formula  functional  remark  thermochemical reaction threshold ΔE(0 K) [eV]
electron-attachment-induced H₂O loss from gas-phase MoO₂Cl₂(OH₂) giving MoO₂Cl₂⁻  CCSD(T)//ωB97X-D3(BJ)  not checked against measurements; some of this molecule's thresholds have a large triples correction  -2.20